{"formula": "tetragonal Ba₄Sb₂O", "sg": "I4mm, #107", "case": "temperature: 500", "xc": "Boltzmann equation in r2SCAN+rVV10", "mean lattice thermal conductivity at 500 K by the Boltzmann equation in r2SCAN [W/(m K)]": 0.80, "lattice thermal conductivity in its worst direction at 500 K by the Boltzmann equation in r2SCAN [W/(m K)]": 0.66, "ratio of the best direction's lattice thermal conductivity to the worst's at 500 K by the Boltzmann equation in r2SCAN": 1.33, "mean width of the phonons, as a share of their frequency, at 500 K by the Boltzmann equation in r2SCAN [%]": 6.90, "share of the lattice thermal conductivity that is tunnelling between modes at 500 K by the Boltzmann equation in r2SCAN [%]": 16.62}